Calculated properties

We ran LAK ΔSCF on r2SCAN geometries on a Ga atom (with a share of the trapped electrons; neighbours O at 1.89, 1.94 and 1.95 Å; nearest metal In at 2.81 Å; 1.81 Å from the defect) at an O vacancy holding one H (charge -1; as H on metal; the missing O was bonded to 1 In, 2 Ga and 1 Zn; nearest metals Ga at 1.8 Å, In at 2.0 Å, In at 2.2 Å, Zn at 2.5 Å and In at 3.2 Å) in amorphous In-Ga-Zn oxide (In:Ga:Zn = 1:2:1) (remark: not checked against measurements; a learned potential made the glass; the structure isn't a minimum in HSE06; metals trap two of the electrons, and in HSE06 such forms are almost never as stable as charge +1; without the cell's charged background, about 0.2 eV higher per unit of positive charge) and found that its core-electron binding energy shift ΔCEBE of Ga 2p from the Ga mean in the defect-free film is -0.83 eV.